DFT results

When the reaction SiCl3* → SiCl2* + Cl* on Si-terminated hexagonal MoSi2(10-11) is calculated with optB88-vdW//rev-vdW-DF2 (remark: the same calculation in rev-vdW-DF2 missed its lab check; the saddle is mainly another motion than the bond's breaking), the Ea from the adsorbed reactant is 0.36 eV.